{"formula": "interstitial C at the asymmetric 53° grain boundary (12 -10 -2 3)/(-4 -6 10 13) in hcp Ru", "case": "number 37 of 123 candidate sites, most stable first, ranked by a machine-learned force field, solute areal density 0.77 nm⁻²", "xc": "DFT-PBEsol", "remark": "not checked against measurements", "segregation energy relative to the most stable bulk Ru site (negative = bound) [eV]": -0.68}